Cs2GeH3 (01-12) (P3m1, #156) by r2SCAN => surface energy σ 0.08 J/m2
Ti3NbN4 (P63/mmc, #194) by r2SCAN => heat of formation -1.79 eV per atom
AlSbO4 (Cmmm), temperature: 300 by HSE06 => lattice thermal conductivity along the most conductive direction at 300 K from the Boltzmann transport equation with HSE06 58.40 W m-1 K-1, average lattice thermal conductivity without isotope scattering at 300 K from the Boltzmann transport equation using HSE06 43.81 W m-1 K-1, four-phonon scattering rate normalized to the total rate for heat-carrying phonons at 300 K (BTE at the HSE06 level) 2.4 %, phonon MFP at 50% of cumulative κL at 300 K from the HSE06 Boltzmann transport equation 71.1 nm, HSE06 lattice thermal conductivity in the a direction at 300 K from the phonon BTE 26.16 W m-1 K-1, HSE06 phonon thermal conductivity in the b direction at 300 K from Boltzmann transport theory 45.50 W m-1 K-1
Ac2MgO4 (I4/mmm, #139) by r2SCAN => calculated bandgap 3.01 eV
AgAsTeO6 (P-31c, #163) by r2SCAN => heat of formation -0.99 eV per atom
CoNiBe2 (I4/mmm), (114) surface, no spin by r2SCAN => work function Φ 5.05 eV
Ca2AuP (P21/m, #11) by HSE06 => magnetic moment 0.00 μB/atom
Bi4WO8Te (102) (P-42m, #111) by r2SCAN => surface energy σ 0.21 J/m2
ZnB4N4 (P-3m1) by r2SCAN+rVV10 => average volume per atom 10.2 A^3/atom
Ga8Te7Se5 (P1) by r2SCAN+rVV10 => average volume per atom 28.7 A^3/atom
La2CuSbSe5 (Pnma, #62) by HSE06 => calculated bandgap 1.14 eV
V2CrMnSi (P212121) by r2SCAN => magnetic moment 0.00 μB/atom
Ti4VCN4 (R3m, #160) by r2SCAN => maximum magnetic moment on an individual atom 0.70 μ_B, μ_0M_s 0.00 T, spin polarization ratio at the Fermi energy (absolute value) 0.00 %, energy gain of the FM state over the most stable alternative spin configuration -36.6 meV per magnetic atom
Mg5Mo4Re2O24 (P-1, #2) by r2SCAN => modulus of rigidity 11 GPa, Young's modulus E 26 GPa
Sr4PtAs2 (I-42d, #122), temperature: 600, bands: hse06, carriers: electrons, doping: 19 by AMSET without the carriers' screening of phonons (r2SCAN's bands fitted to HSE06's, with spin-orbit coupling) => Seebeck coefficient calculated with AMSET at 600 K and an electron concentration of 10¹⁹ cm⁻³ -500 uV/K, maximum n-type power factor at 600 K (AMSET) 11.9 μW/(cm K²), AMSET-calculated best-axis power factor (PF) at 600 K, maximized over electron concentration 27.1 μW/(cm K²), best-to-worst-axis S²σ ratio at 600 K from AMSET, at the electron concentration that maximizes the best-axis S²σ 6.4, peak dimensionless figure of merit for electron carriers at 600 K with an assumed phonon thermal conductivity κph 0.60
TaVRe2 (Fm-3m) by r2SCAN => density 16.66 g cm⁻³, decomposition energy ΔEd (compound minus competing phases) 62 meV per atom, crystal binding energy relative to isolated atoms 7.34 eV per atom, DOS at the Fermi level 0.27 per eV per atom